[HSE] β-BBO (BaB2O4): net moment = 0.0 μB per atom
[r²SCAN] Ca2MnMoO6 (calcium manganese molybdenum oxide) [R3]: net moment = 0.0 μB per atom
[r²SCAN] tetragonal LaFeAsO: net moment = 0.0 μB per atom
[GGA-PBE] BaPdF2 (barium palladium fluoride) [Fm-3m]: net moment = 0.0 μB per atom
[r²SCAN] ScP2 (scandium phosphide) [C2/m]: net moment = 0.0 μB per atom
[r²SCAN+rVV10] Ca3AlSb3 (calcium aluminum antimonide) [Pnma]: net moment = 0.0 μB per atom
[r²SCAN+rVV10] Rb2Au2P2Se6 [C2/m]: net moment = 0.0 μB per atom
[r²SCAN] ZrFe4Be4Al4 [I4/mmm]: net moment = 0.6 μB per atom
[r²SCAN] V7Al3 intermetallic [I4/m]: net moment = 0.0 μB per atom
[GGA-PBE] YPb [Pm-3m]: net moment = 0.0 μB per atom
[r²SCAN] BaLu2O4 (barium lutetium oxide) [P2/c]: net moment = 0.0 μB per atom
[r²SCAN] Sr2Os3B5 (strontium osmium boride) [C2]: net moment = 0.0 μB per atom
[r²SCAN+rVV10] RbEuO2 (rubidium europium oxide) [R-3m] (remark: the magnetic order is undecided): net moment = 1.5 μB per atom
[r²SCAN] Nd2SbO2 [I4/mmm] (remark: 4f moments left out): net moment = 0.0 μB per atom
[r²SCAN+D4] IrXeF7 [P1] (remark: the magnetic order is undecided): net moment = 0.2 μB per atom
[r²SCAN] ZrNi3Be2 intermetallic [P-62m]: net moment = 0.0 μB per atom